Simulation summary

baddeleyite-type TiO2 (P21/c) by mBEEF => hole mass (harmonic mean over directions) 1.077 m_e; vs experiment: TiO2 (anatase, I41/amd): hole mass = 0.8 m_e
C₆H₂Br₂N₂O (P2₁2₁2₁) by rVV10 (remark: doubtful) => hole mass (harmonic mean over directions) 6.223 m_e
Ca2Cu2ZnO2S2 (I4/mmm), +3% biaxial strain in the (100) plane by r2SCAN => hole mass (harmonic mean over directions) 0.714 m_e, energy relative to the unstrained cell 12.04 meV/atom, mean in-plane stress, positive in tension 4.357 GPa
LiGeBiTe₃ (P3m1) by MS2 => hole mass (harmonic mean over directions) 0.288 m_e
ordered Sn₀.₅Si₂.₅N₄ (F4̄3m) by GFN1-xTB (tight binding) => hole mass (harmonic mean over directions) 0.729 m_e, shear modulus (Hill average) 132.1 GPa, Young's modulus (Hill average) 325.0 GPa, elastic constant C11 351.6 GPa, elastic constant C12 125.3 GPa
Rb₂PbBr₂I₂ (I4/mmm) by vdW-DF3-opt2 => hole mass (harmonic mean over directions) 0.305 m_e, shear modulus (Hill average) 5.40 GPa, Young's modulus (Hill average) 14.52 GPa, elastic constant C11 40.47 GPa, elastic constant C12 4.29 GPa
BaMg3O4 (Cmmm) by vdW-DF2 => hole mass (harmonic mean over directions) 1.132 m_e
Mo₃S₄Se₂ (Cm) by GFN1-xTB (tight binding) (remark: doubtful: it relaxed to a cell whose proportions differ from the given one's by over 8%) => hole mass (harmonic mean over directions) 1.132 m_e